When LiIn2Al3S8 (space group R3m) is calculated with r2SCAN+rVV10, the average volume per atom is 19.5 Å³ per atom.